First-principles data

TaMo2Te4Se2 (space group R3m, no. 160) by r²SCAN+rVV10 → 5d orbital population per Ta atom (occupied states) 3.8, 4d orbital population per Mo atom (occupied states) 5.5, centroid of the occupied Mo 4d PDOS (EF = 0) -2.18 eV, 5s orbital population per Te atom (occupied states) 1.8, centroid of the occupied Te 5s PDOS (EF = 0) -11.19 eV, 5p orbital population per Te atom (occupied states) 4.1
Zr10Al3Sb3 (space group P-62m, no. 189) by r2SCAN → 5p orbital population per Sb atom (occupied states) 3.5, centroid of the occupied Sb 5p PDOS (EF = 0) -3.73 eV
MoRh2 (space group Pnma) by r2SCAN → 4d orbital population per Mo atom (occupied states) 5.1, centroid of the occupied Mo 4d PDOS (EF = 0) -3.03 eV, 4d orbital population per Rh atom (occupied states) 8.2, centroid of the occupied Rh 4d PDOS (EF = 0) -3.29 eV
BaAg2SnGe (space group I4mm, no. 107) by r2SCAN → 5p orbital population per Sn atom (occupied states) 3.3, centroid of the occupied Sn 5p PDOS (EF = 0) -2.29 eV, 4s orbital population per Ge atom (occupied states) 1.6, centroid of the occupied Ge 4s PDOS (EF = 0) -8.32 eV, 4p orbital population per Ge atom (occupied states) 3.4, centroid of the occupied Ge 4p PDOS (EF = 0) -2.35 eV
Y3Pt4Ge6 (space group P21/m, no. 11) by r2SCAN → 4p orbital population per Ge atom (occupied states) 2.8, centroid of the occupied Ge 4p PDOS (EF = 0) -3.87 eV
LaRhPt4 (space group Cmmm, no. 65) by r2SCAN → 5d orbital population per Pt atom (occupied states) 8.9, centroid of the occupied Pt 5d PDOS (EF = 0) -3.38 eV
Tl2SnVBr6 (space group P21/c, no. 14) by r²SCAN+U+rVV10 → 3d orbital population per V atom (occupied states) 3.6, occupied V 3d band centre relative to the VBM -0.92 eV, 4p orbital population per Br atom (occupied states) 5.4, occupied Br 4p band centre relative to the VBM -2.80 eV
Sc3ZrBi2 (space group P-4m2, no. 115) by r2SCAN → 3d orbital population per Sc atom (occupied states) 1.9, centroid of the occupied Sc 3d PDOS (EF = 0) -1.64 eV, 4d orbital population per Zr atom (occupied states) 3.3, centroid of the occupied Zr 4d PDOS (EF = 0) -1.65 eV, 6s orbital population per Bi atom (occupied states) 1.6, centroid of the occupied Bi 6s PDOS (EF = 0) -11.77 eV
C18H14CuN8O8S2 (space group P-1, no. 2) by r²SCAN+rVV10 → 3d orbital population per Cu atom (occupied states) 9.2, occupied Cu 3d band centre relative to the VBM -2.29 eV, 2p orbital population per C atom (occupied states) 2.3, occupied C 2p band centre relative to the VBM -5.90 eV, 2p orbital population per O atom (occupied states) 4.7, occupied O 2p band centre relative to the VBM -3.63 eV
ScCoNiB2 (space group I-4m2, no. 119) by r2SCAN → 2p orbital population per B atom (occupied states) 2.7, centroid of the occupied B 2p PDOS (EF = 0) -3.86 eV
Sr2Ni3CuSi2 (space group P3m1, no. 156) by r2SCAN → 3d orbital population per Ni atom (occupied states) 9.0, centroid of the occupied Ni 3d PDOS (EF = 0) -1.94 eV, 3d orbital population per Cu atom (occupied states) 9.7, centroid of the occupied Cu 3d PDOS (EF = 0) -3.63 eV, 3p orbital population per Si atom (occupied states) 3.6, centroid of the occupied Si 3p PDOS (EF = 0) -3.37 eV
LaMgPd4Sn2 (space group R-3m) by r2SCAN → 5d orbital population per La atom (occupied states) 2.0, centroid of the occupied La 5d PDOS (EF = 0) -2.12 eV, 4f orbital population per La atom (occupied states) 0.2, centroid of the occupied La 4f PDOS (EF = 0) -1.92 eV, 4d orbital population per Pd atom (occupied states) 9.4, centroid of the occupied Pd 4d PDOS (EF = 0) -3.28 eV
MgIrB (space group P6222, no. 180) by r2SCAN → 5d orbital population per Ir atom (occupied states) 8.1, centroid of the occupied Ir 5d PDOS (EF = 0) -3.47 eV, 2p orbital population per B atom (occupied states) 2.8, centroid of the occupied B 2p PDOS (EF = 0) -4.78 eV
SrV3(BO3)4 (space group P1, no. 1) by r²SCAN+U → 3d orbital population per V atom (occupied states) 3.0, occupied V 3d band centre relative to the VBM -2.91 eV, 2p orbital population per B atom (occupied states) 1.0, occupied B 2p band centre relative to the VBM -6.29 eV, 2p orbital population per O atom (occupied states) 5.0, occupied O 2p band centre relative to the VBM -4.66 eV
Ta6Zn7 (space group R-3m, no. 166) by r2SCAN → 5d orbital population per Ta atom (occupied states) 4.4, centroid of the occupied Ta 5d PDOS (EF = 0) -1.90 eV, 3d orbital population per Zn atom (occupied states) 9.9, centroid of the occupied Zn 3d PDOS (EF = 0) -7.46 eV
Mg4AgGa5 (space group P4/mmm, no. 123) by r2SCAN → 4d orbital population per Ag atom (occupied states) 9.7, centroid of the occupied Ag 4d PDOS (EF = 0) -5.33 eV, 4s orbital population per Ga atom (occupied states) 1.4, centroid of the occupied Ga 4s PDOS (EF = 0) -6.07 eV, 4p orbital population per Ga atom (occupied states) 2.7, centroid of the occupied Ga 4p PDOS (EF = 0) -3.25 eV
RbIO2F2 (space group Pca21, no. 29) by r2SCAN → 2p orbital population per F atom (occupied states) 5.6, occupied F 2p band centre relative to the VBM -3.07 eV
Sr2Ga2SiO7 (space group P21) by r2SCAN → 4s orbital population per Ga atom (occupied states) 0.5, occupied Ga 4s band centre relative to the VBM -5.33 eV, 4p orbital population per Ga atom (occupied states) 0.8, occupied Ga 4p band centre relative to the VBM -3.08 eV, 3p orbital population per Si atom (occupied states) 0.9, occupied Si 3p band centre relative to the VBM -3.92 eV
Mg2PdCuGe2 (space group Ibam, no. 72) by r2SCAN → 4p orbital population per Ge atom (occupied states) 3.7, centroid of the occupied Ge 4p PDOS (EF = 0) -2.98 eV
Ba2InSbO (space group P21/m, no. 11) by r²SCAN+rVV10 → 5s orbital population per Sb atom (occupied states) 1.7, occupied Sb 5s band centre relative to the VBM -8.98 eV, 5p orbital population per Sb atom (occupied states) 4.3, occupied Sb 5p band centre relative to the VBM -1.94 eV, 2p orbital population per O atom (occupied states) 5.1, occupied O 2p band centre relative to the VBM -3.63 eV
Ag3Ru(NH3)6(CN)6·2H2O (space group P-1, no. 2) by r²SCAN+rVV10 → 4d orbital population per Ag atom (occupied states) 9.7, occupied Ag 4d band centre relative to the VBM -3.11 eV, 4d orbital population per Ru atom (occupied states) 6.5, occupied Ru 4d band centre relative to the VBM -1.68 eV, 2p orbital population per C atom (occupied states) 2.6, occupied C 2p band centre relative to the VBM -3.76 eV
Nd2Ti3O8Cl2 (space group Pbcn, no. 60) by r2SCAN → 5d orbital population per Nd atom (occupied states) 1.2, occupied Nd 5d band centre relative to the VBM -2.40 eV, 3d orbital population per Ti atom (occupied states) 2.0, occupied Ti 3d band centre relative to the VBM -2.87 eV, 2p orbital population per O atom (occupied states) 4.9, occupied O 2p band centre relative to the VBM -2.04 eV
Ag2V2O7 (space group C2/c, no. 15) by r2SCAN → 4d orbital population per Ag atom (occupied states) 9.3, occupied Ag 4d band centre relative to the VBM -3.03 eV, 3d orbital population per V atom (occupied states) 2.9, occupied V 3d band centre relative to the VBM -3.82 eV, 2p orbital population per O atom (occupied states) 4.8, occupied O 2p band centre relative to the VBM -3.10 eV
Ag4Hg3Sn2Se9 (space group P1, no. 1) by r²SCAN+rVV10 → 5p orbital population per Sn atom (occupied states) 2.0, 4p orbital population per Se atom (occupied states) 4.7, occupied Se 4p band centre relative to the VBM -2.68 eV